First-principles data

Crystal  Space group  Case  Theory  Remark  Result
rhombohedral LaAlO3  R-3c  magnesium atom occupying an aluminum lattice site neighboring an aluminum vacancy, charge state -2  r2SCAN  such values missed their lab check  initial-state O 1s binding-energy shift from the perfect crystal (one atom 1.0 Å from the defect's centre) 1.80 eV; initial-state O 1s binding-energy shift from the perfect crystal (mean over 2 atoms 2.5 Å from the defect's centre, the lower in value of 2 sorts there) -0.33 eV; initial-state O 1s binding-energy shift from the perfect crystal (one atom 2.5 Å from the defect's centre, the higher in value of 2 sorts there) 2.18 eV; initial-state O 1s binding-energy shift from the perfect crystal (one atom 2.7 Å from the defect's centre, the 3rd highest in value of 3 sorts there) -1.07 eV; initial-state O 1s binding-energy shift from the perfect crystal (one atom 2.7 Å from the defect's centre, the 2nd highest in value of 3 sorts there) -0.86 eV; initial-state O 1s binding-energy shift from the perfect crystal (one atom 2.7 Å from the defect's centre, the highest in value of 3 sorts there) -0.30 eV
gas-phase oxidative addition of HCl at Ir(hfac)(CO)2 to form IrH(hfac)Cl(CO)2  -  hfac: hexafluoroacetylacetonate  ωB97X-D3(BJ)  -  Cl-H distance (broken bond, in the product) 2.78 Å; Cl-H Mayer bond order (broken bond, in the product) 0.02; Ir-Cl distance (new bond in the product) 2.32 Å; Ir-Cl Mayer bond order (new bond in the product) 0.78; Ir-H distance (new bond in the product) 1.56 Å; Ir-H Mayer bond order (new bond in the product) 0.87
clean W(110)  -  F atom (bonded to C; one of 3 alike) of intact adsorbed hexafluorobutadiene, adsorption density 0.88 nm⁻²  r2SCAN on r2SCAN+rVV10 geometries  at best metastable, as a reacted form is lower  Bader charge of F (ground state) -0.66 e; Bader charge of F (with the core hole, counting its charge) 0.02 e; adsorbate's gain of Bader electrons with the core hole (which overstates the charge transfer) 0.68; range of the initial-state F 1s shifts over the like atoms (highest less lowest) 0.21 eV
monoclinic ZrO2  P2_1/c  chlorine atom occupying an oxygen lattice site neighboring a magnesium atom occupying a zirconium lattice site, charge 0, spin 1/2, on the O site with 3 Zr at a mean 2.09 Å, about C1 symmetry, nucleus: O with 2 Zr at 2.14 to 2.15 Å and 1 Mg at 2.33 Å, with the most spin  DD-PBE0 on HSE06 geometries  this charge is never the stable one  isotropic ¹⁷O hyperfine coupling a -42.2 MHz; axial ¹⁷O hyperfine coupling b (A∥ = a + 2b) -116 MHz; quadrupole coupling eQVzz/h of ¹⁷O -13.3 MHz; net spin on the atom (in its Voronoi cell) 0.754 electrons